DFT results

monoclinic ZrTiFe2H2 (space group C2/m, monoclinic) | AM05 (remark: doubtful: it includes the strain energy of another functional's geometry) | mixing energy relative to TiFeH and ZrFeH in the Pmma structure: 19.81 meV/atom